Calculated properties

Y4P2Se2S (P-42m); DFT-HSE06 (remark: doubtful: it includes the strain energy of another functional's geometry); enthalpy of mixing ΔH_mix from the P-43m end members Y4P2Se3 and Y4P2S3: -1.056 meV per atom
TiMo3Te8 (Pm), sheet, 1 layer; DFT (LDA); density of states within about 0.2 eV of the Fermi energy: 0.438 states/eV per atom
wurtzite AlN (P63mc), (11-20) face, 9.4 Å slab; vdW-DF-C09; γ_surf: 2.80 J/m²
body-centered cubic Mo, (110) face, 17.6 Å slab; PET-OMat-S (machine-learned potential); γ_surf: 2.78 J/m² [lab value: Mo (Im-3m): mean surface energy = 1.96 J/m² (solid-vapor, at the melting point)]
ordered AgI0.5Br0.5 (P4/nmm), (100) face, 8.6 Å slab; DFT-PBE; γ_surf: -0.05 J/m²
Pt (Fm-3m), neutral vacancy, 27-atom supercell, elemental reference states; DFT-PBEsol; formation energy: 0.83 eV [lab value: Pt (fcc, Fm-3m): vacancy formation energy = 1.49 eV (monovacancy, from analysis of self-diffusion data)]
quartz (SiO2) (P3221), (0001) face, 5.5 Å slab; PBE+D4; CBM depth below vacuum: 4.71 eV [lab value: SiO2 (amorphous): electron affinity = 0.9 eV (298 K)]
delafossite LaCuO2, (11-20) face, 5.7 Å slab; DFT-PBEsol; ionization potential (IP): 3.31 eV
ordered Ge0.4Si0.6 (C2/m), (001) face, H-capped slab of thickness 10.7 Å; DFT-PBEsol; ionization potential (IP): 4.88 eV
BiSbS3 (P21/m), freestanding sheet, 1L; DFT (LDA); computed band gap E_g: 0.68 eV
PdAu (R-3m), (10-10) surface, 4.9 Å film; DFT-PBEsol; γ_surf: 1.58 J/m²
Zr2N (P42/mnm), (100) face, 13.4 Å slab; SevenNet-0 (machine-learned potential); γ_surf: 1.70 J/m²
LiFeP (P4/nmm), neutral vacancy on the Li sublattice, periodic cell with 24 atoms; DFT-PBEsol; average nearest-neighbor outward relaxation at the defect site: -0.006 Å; maximum host-atom displacement Δr_max: 0.050 Å
Se (P3121), substitutional I, -1% biaxial strain in the (0001) plane, 1/27 doping; DFT-PBE (remark: doubtful: it includes the strain energy of another functional's geometry); substitutional energy: 0.51 eV
MnFeGe4 (I422), (100) surface, 5.9 Å film; DFT-PBE; magnetization M: 0.62 μB/atom
4H-GeC (P63mc), Al substituting for Ge (site 2 of 2), under -2% of biaxial strain in the (0001) plane, 1 in 16; DFT-PBEsol (remark: doubtful); net spin magnetic moment per cell: 0.100 μ_B; max. atomic spin moment m_s: 0.008 μ_B